Within MACE-MPA-0 (machine-learned potential), LaCo3Ni2 (Cmmm, orthorhombic) (remark: doubtful: the cell and its end members may not have kept one structure) is found to have an energy of mixing from LaNi5 and LaCo5 in the P6/mmm structure of 22.60 meV/atom.
Within MACE-MPA-0 (machine-learned potential), LaCoNi4 (Cmmm, orthorhombic) (remark: doubtful: the cell and its end members may not have kept one structure) is found to have an energy of mixing from LaNi5 and LaCo5 in the P6/mmm structure of 9.859 meV/atom.